Simulation summary

| Formula | System | Functional | Remark | Length of the new Hf-N bond in the product [Å] |
|---|---|---|---|---|
| amorphous Si3N4 with 4.3 NH2 and 4.3 NH per nm² | reaction N-H* + Hf(NEtMe)4 → N-Hf(NEtMe)3* + HNEtMe (Hf(NEtMe)4 = tetrakis(ethylmethylamido)hafnium), 2.33 nm² cell | r2SCAN+rVV10 | its edge-sharing tetrahedra may be unusually reactive; one patch of a glass that a learned potential made; the slab has a lower form | 2.04 |